Calculated properties

crystal  space group  theory  rigidity modulus [GPa]  elastic modulus (E) [GPa]
monoclinic Ta2Te3  C2/m  r2SCAN+rVV10  26  65
hexagonal ScZrN  P-6m2  r²SCAN  68  172
tetragonal Hg3BeS4  I-42m  r²SCAN  22  60
Sn2O3  R-3  r²SCAN  19  47
O3-NaTiO2  -  r²SCAN  85  209
tetragonal Li2PtGe2  I4_1/amd  r²SCAN  35  92
monoclinic Bi2MgSnO6  P2_1/c  r²SCAN  69  179
monoclinic Mn4FeGe  Cm  r²SCAN  49  125
Li2Ga  Cmcm  r2SCAN+rVV10  32  74
triclinic Fe10O11  P-1  r2SCAN+U  65  172
hexagonal Y5Sn3  P6_3/mcm  r²SCAN  48  116
PdIn36Te17Se18  P3m1  r2SCAN+rVV10  14  35
triclinic Zn8CrTi7N16  P1  r²SCAN  62  165
orthorhombic NbNiGe  Pnma  r²SCAN  79  210
orthorhombic Fe3B4  Immm  r²SCAN  163  405
orthorhombic CsPrZnTe3  Cmcm  r2SCAN+rVV10  12  30